Simulation summary

BEEF-vdW on rev-vdW-DF2 geometries predicts that an ordered monolayer of the thiol C10H5F17S (R-SH → RS* + ½ H2, R = 1H,1H,2H,2H-perfluorodecyl) on bare Cu(100) surface (Γ = 2.63 molecules nm⁻², 1/cell) (remark: not checked against measurements) has a work function of the bare surface of 4.73 eV.